Calculated properties

compound & space group & case & functional & result & experimental value \\
\hline
Tl2CdBr4 & P42/mcm & - & r2SCAN & ρ 5.76 g/cm3; decomposition energy ΔE$_d$ (compound minus competing phases) 55 meV per atom; crystal binding energy relative to isolated atoms 2.49 eV per atom & - \\
ilmenite-type MgMnO$_3$ & - & - & r2SCAN & ρ 4.39 g/cm3; decomposition energy ΔE$_d$ (compound minus competing phases) -12 meV per atom; crystal binding energy relative to isolated atoms 5.15 eV per atom & - \\
Ga1 Hf1 O6 Ta1 & P312, No. 149 & - & DD-r2SCANH with spin-orbit coupling & theoretical band gap E$_g$ 5.9 eV & - \\
B1 H7 K4 & R3m, No. 160 & - & a fit to the RPA's screening (on r2SCAN's bands) & inverse screening length 1.17 Å⁻¹ & - \\
K$_3$GaF$_6$ (tripotassium hexafluorogallate) & Fm$\bar{3}$m, No. 225 & - & HSE06 & theoretical smallest valence-to-conduction band separation at the same k-point 8.16 eV; ρ 2.96 g/cm3; decomposition energy ΔE$_d$ (compound minus competing phases) 26 meV per atom & - \\
Hf4 Ir5 Os2 Si6 & I4/mmm, No. 139 & - & r2SCAN & enthalpy of formation -0.9 eV per atom & - \\
Ag1 Cs1 Pt1 & P4/mmm, No. 123 & - & r2SCAN & ρ 6.32 g/cm3; crystal binding energy relative to isolated atoms 2.52 eV per atom; density of states at the Fermi level 0.75 per eV per atom & - \\
Cu1 Ga1 I6 Rb2 & P1, No. 1 & - & HSE06 & theoretical smallest valence-to-conduction band separation at the same k-point 2.35 eV & - \\
Fe1 K1 P1 & P4/nmm, No. 129 & no spin & r2SCAN & atomic volume 25 A^3/atom & - \\
Heusler Co2MnSb & Fm-3m & double counting: fixed, kelvin: 600 & PBEsol+DMFT at 600 K with a fixed double counting, paramagnetic & paramagnetic DMFT band gap 0.0 eV; max. long-lived local moment m$_z$ (DMFT, PM phase) 3.6 μB; largest DMFT instantaneous on-site magnetic moment (z component) 3.74 μB & - \\
BeCO3 & P21 & - & HSE06 & enthalpy of formation -1.9 eV per atom & BeCO3 (phase not stated): formation enthalpy -1024 kJ/mol \\
Ag1 Ba4 Bi1 Te2 & I4/mmm, No. 139 & - & r2SCAN+rVV10 & atomic volume 43 A^3/atom & - \\